Calculated properties

| compound | space group | lab value | method | E_f [eV per atom] |
|---|---|---|---|---|
| Cr1 Li1 Te3 V1 | #148 | - | r²SCAN+rVV10 | -0.7 |
| Co2NBr | C2 | - | r²SCAN+rVV10 | 0.0 |
| Li3V6O13 | Cm | - | r²SCAN+U | -2.4 |
| Br7 Ca1 Fe1 Sb1 | #2 | - | r²SCAN+rVV10 | -1.1 |
| Cd1 Rh1 Sc4 | #216 | - | r²SCAN | -0.5 |
| LaGdCoAlO6 | Pm | - | r²SCAN+U | -3.1 |
| NaCl-type RbI | - | formation enthalpy = -328 kJ/mol (298 K) | HSE | -1.6 |
| GaP3O9 | Cc | - | r²SCAN | -2.3 |
| As2 Mo1 Ru1 | #11 | - | r²SCAN | -0.2 |
| Ba1 Mn1 S3 | #194 | - | r²SCAN+rVV10 | -1.5 |
| Na1 Ni3 O5 | #11 | - | r²SCAN+U | -1.1 |
| B4 Cr2 Sc1 | #71 | - | r²SCAN | -0.6 |
| MgHfN2 | R-3m | - | r²SCAN | -1.7 |
| Mn1 Pb3 Zr5 | #193 | - | r²SCAN | -0.3 |
| CoCl2·2H2O | #12 | formation enthalpy = -220.6 kcal/mol for CoCl2(H2O)2 (298.15 K) | r²SCAN+U+rVV10 | -1.1 |
| B4 Ti1 V1 | #191 | - | r²SCAN | -0.9 |
| Ca1 Ge1 Sr1 | #62 | - | GGA-PBE | -0.6 |
| B1 H1 N2 Sr2 | #166 | - | r²SCAN | -1.1 |
| Ba2 O4 Th1 | #12 | - | r²SCAN | -3.3 |
| Cr1 O3 Rb2 | #15 | - | r²SCAN+U | -2.0 |
| As3 Mn2 O12 Pr1 | #3 | - | r²SCAN | -1.9 |
| Ag3 Na1 O2 | #72 | - | HSE | -0.4 |
| SrPd | Pnma | - | r²SCAN | -0.6 |
| Ga1 I1 Te1 | #14 | - | GGA-PBE | -0.4 |